Crystal & Space group & Theory & ε_2 at 3 eV excluding the intraband (Drude) term & ε_2 at 5 eV excluding the intraband (Drude) term \\
\hline
Pd2NbIn & P4/mmm & r2SCAN & 16 & 10 \\
trigonal SrMnSbO₆ & P312, #149 & r²SCAN+U & 0.85 & 3.0 \\